Calculated properties

the m-Hf0.5Zr0.5O2(101) surface (P21/c phase) (Δμ_H2O = -1.0 eV (vs. the gas-phase H2O molecule, 0 K), most stable termination identified) was studied in r²SCAN+rVV10 (remark: this method missed its lab check), where its E_surf equals 1.24 J/m2.